DFT results

Crystal; Space group; System; Method; Result; experiment
orthorhombic AlAsO₄; Cmmm; -; PBEsol; formation enthalpy -2.06 eV per atom; AlAsO4 (P3121): formation enthalpy -1431.1 kJ/mol (298.15 K)
orthorhombic LaGe₅; Immm; +2.25% biaxial strain in the (100) plane; PET-OMat-S (machine-learned potential); "strain-induced change in total energy 7.454 meV/atom; direction-averaged in-plane stress σip (positive for tension) 2.502 GPa"; -
ZrTi2Se6; R-3; +4.5% biaxial strain in the (0001) plane; rVV10; "DOS within ~0.2 eV of EF 0.457 states/eV per atom; strain-induced change in total energy 32.10 meV/atom; direction-averaged in-plane stress σip (positive for tension) 4.663 GPa"; -
tetragonal ordered In₀.₂₅Al₀.₇₅Sb; I-42m; +2% biaxial strain in the (100) plane, other dimensions held; r²SCAN; theoretical bandgap energy 1.13 eV; -